* adsorbate-free Rh(111), C atom (in CO; bonded to O, and to 3 Rh of the surface; one of 2 alike) of the adsorbed product of the step Co(C5H5)(CO)* → Co(C5H5)* + CO* (earlier: CoCp(CO)2 dissociates at its bond to CO), coverage 1.01 per nm²: r2SCAN ΔSCF on r2SCAN+rVV10 geometries (remark: its lab check passed, but had no case like this; may be in another magnetic state; the product may have lower forms) C 1s core-level binding energy relative to E<sub>F</sub> (calibrated against one experimental peak) 285.26 eV